Formula	System	Method	Remark	Result
amine-functionalized monoclinic HfO2(001) bearing 3.8 bridging NH2 and 3.8 bridging OH groups per square nanometer	reaction O-H* + Ru(EtCp)2 → O-Ru(EtCp)* + EtCpH (Ru(EtCp)2 = bis(ethylcyclopentadienyl)ruthenium), 1.06 nm² of surface per supercell	r²SCAN+rVV10	not checked against measurements; the slab has a lower form	reaction energy to the adsorbed products, relative to the separated reactants 0.56 eV; reaction energy from the separated reactants to the separated products 1.53 eV; desorption energy of the gaseous by-product 0.97 eV
bare W(110) surface	reaction [C3H4F3S]* + MoCl5 → Cl* + [C3H4F3S]MoCl4* at a full inhibitor layer of CF3C2H4SH (bound by CF3C2H4SH → C3H4SF3* + ½ H2; 6.1 per nm²), less one molecule per cell,, 1.48 nm² of surface per supercell	rev-vdW-DF2//r²SCAN+rVV10	not checked against measurements; the reference layer relaxed to a lower form	reaction energy to the adsorbed products, relative to the separated reactants -2.92 eV; reaction energy from the separated reactants to the separated products 0.26 eV
α-cristobalite SiO2(101) with 4.9 OCH3 per nm²	reaction OMe* + MoOCl4 → MoOCl4(OMe)* (bound by one of its O in the place of that OMe), 1.63 nm² cell	HSE06-D3(BJ)//r²SCAN+rVV10	not checked against measurements	reaction energy to the adsorbed products, relative to the separated reactants -0.42 eV
amorphous Si3N4 with F and NH surface densities of 4.3 and 4.3 nm⁻², respectively	reaction N-H* + Hf(NEtMe)4 → N-Hf(NEtMe)3* + HNEtMe (Hf(NEtMe)4 = tetrakis(ethylmethylamido)hafnium), 1.16 nm² of surface per supercell	HSE06-D3(BJ)//r²SCAN+rVV10	not checked against measurements; its edge-sharing tetrahedra may be unusually reactive; one patch of a glass that a learned potential made; the slab has a lower form	reaction energy to the adsorbed products, relative to the separated reactants -1.72 eV; reaction energy from the separated reactants to the separated products -1.29 eV; desorption energy of the gaseous by-product 0.44 eV
bare TiN(100)	reaction [C7H6O]* + Mo(CO)6 → [C7H6O]Mo(CO)5* + CO at a full inhibitor layer of benzaldehyde (bound by benzaldehyde → benzaldehyde*; 2.2 per nm²), 1.78 nm² cell	optB88-vdW//r²SCAN+rVV10	not checked against measurements; its electronic state is in doubt; other bonds change too	reaction energy from the separated reactants to the separated products 0.36 eV
bare Cu(111)	reaction HfCp(NMe2)3 → Hf(C5H5)(NMe2)2* + NMe2* (HfCp(NMe2)3 = (cyclopentadienyl)tris(dimethylamido)hafnium) at a full inhibitor layer of isopropanol (bound by iPrOH → C3H7O* + ½ H2; 3.4 per nm²), less one molecule per cell,, 1.48 nm² cell	rev-vdW-DF2//r²SCAN+rVV10	not checked against measurements; the inhibitors move aside, over an unknown barrier	reaction energy to the adsorbed products, relative to the separated reactants 1.20 eV
bare Ru(0001) surface	reaction HfI4 → HfI3* + I* at a full inhibitor layer of bis(dimethylamino)dimethylsilane (bound by SiMe2(NMe2)2 → SiC6H17N2* + ½ H2; 1.9 per nm²), less one molecule per cell,, 1.57 nm² of surface per supercell	optB88-vdW//r²SCAN+rVV10	not checked against measurements	reaction energy to the adsorbed products, relative to the separated reactants -3.79 eV